Calculated properties

MnP-type tungsten phosphide, structure optimized with r2SCAN, axes chosen so that c > a > b
functional: r²SCAN
resistivity–mean free path product for transport along a, constant-λ approximation: 13.1 ×10⁻¹⁶ Ω m²
ρ₀λ product along b (constant mean free path approximation): 16.1 ×10⁻¹⁶ Ω m²
product of bulk resistivity and electron mean free path for current along c, with constant mean free path: 27.6 ×10⁻¹⁶ Ω m²
ρ_0λ from the directionally averaged conductivity in the constant-mean-free-path approximation: 17.2 ×10⁻¹⁶ Ω m²

bare Ge(111), with adatoms and rest atoms (2×2), etch step NF3(g) → F (on 1 Ge) + NF2 (near the surface, with no covalent bond to it) (NF3 breaking its N-F bond), 1.66 nm² surface cell
functional: r²SCAN+rVV10
remark: not checked against measurements
binding energy of the reactant on the surface before reaction (negative if bound): -0.23 eV

gaseous YH(NHMe)2⁻, doublet, anion of: hydridobis(methylamido)yttrium
functional: ωB97X-D3(BJ)
energy of zero-point vibrations: 2.959 eV

O⁺ fragment ion production via e⁻ + SnOF → SnF + O⁺ + 2e⁻ in the gas phase
functional: PBE0-D3(BJ)//ωB97X-D3(BJ)
remark: not checked against measurements
E_th (thermochemical, 0 K): 17.23 eV

Zn and Ta co-doped wurtzite AlN (16.7% and 8.33% of cation sites, respectively), stress-free, Al₃₆Zn₈Ta₄N₄₈ SQS supercell, one configuration
functional: r²SCAN+rVV10
static relative permittivity ε_r normal to c at constant strain: 8.95
ε_zz (static, z ∥ c) at constant strain: 10.72

hydroxylated wurtzite ZnO(0001), with 5.6 bridging OH per nm², O atom (bonded to Mo, and to Zn of the surface) of intact adsorbed MoO2Cl2, coverage 0.92 per nm²
functional: PBEsol ΔSCF on r²SCAN+rVV10 geometries
remark: not checked against measurements; the slab has an unscreened polarization field; partly dissociated, with a bond stretched by over 18%; a bond of the surface opens
O 1s core-electron binding energy shift (ΔCEBE) relative to O bound to Mo in an isolated MoO₂Cl₂ molecule: -4.46 eV

CCHCHCCHC adsorbed on Rh(111) precovered with 4.0 CO per nm², 1.01 nm² cell
functional: optB88-vdW//rev-vdW-DF2
remark: the same calculation in rev-vdW-DF2 missed its lab check on clean surfaces
formation energy relative to CH₄(g) and H₂(g): 6.40 eV
shift in adsorption energy vs. the clean surface (positive if weaker): 0.03 eV

pair of neutral Mg and Se atoms in vacuum, lowest state found, classical two-body scattering using the repulsive portion of V(R), COM collision energy
functional: scalar-relativistic CCSD(T)
remark: not checked against measurements
diffusion cross section at 100 eV: 3.15 Å²
diffusion cross section at 300 eV: 1.81 Å²
diffusion cross section at 1000 eV: 0.906 Å²
diffusion cross section at 3000 eV: 0.413 Å²

O-covered Mo(110) (0.50 ML, threefold sites, 2×1), N atom (in C9H17HfN2; bonded to 2 C and Hf) of reacted HfCp(NMe2)3 (split into C9H17HfN2 (on Mo and O) and C2H6N (on Mo)), adsorbate coverage of 0.89 per nm²
functional: PBEsol ΔSCF on r²SCAN+rVV10 geometries
remark: its lab check passed, but had no case like this; other products may be lower; the hole is probably overscreened in this small cell
N 1s binding energy (referenced to the Fermi level, calibrated to one measured line): 398.10 eV

the gas-phase dissociative electron attachment e⁻ + SiMeF2 → SiF2 + CH3⁻
functional: B2GP-PLYP-D3(BJ)//ωB97X-D3(BJ)
remark: not checked against measurements
E_th (thermochemical, 0 K): 1.84 eV

fluorine-on-oxygen substitutional defect in amorphous indium-gallium-zinc oxide (In:Ga:Zn molar ratio of 1:1:2), E_F = E_C, relative to ½F₂ and ½O₂, O site with neighbors Zn (1.94 Å), Zn (2.00 Å), In (2.12 Å) and Ga (2.14 Å) in the pristine host
functional: HSE06 (relaxed in HSE06)
remark: a learned potential made the glass; not checked against measurements; one site in one model; includes a lasting rearrangement of the glass
ΔE_f (charge +1): -0.49 eV

loss of F⁻ from CHF₂ on gas-phase electron attachment to leave neutral CHF
functional: ωB97M-V//ωB97X-D3(BJ)
remark: not checked against measurements
E_th (thermochemical, 0 K): 1.45 eV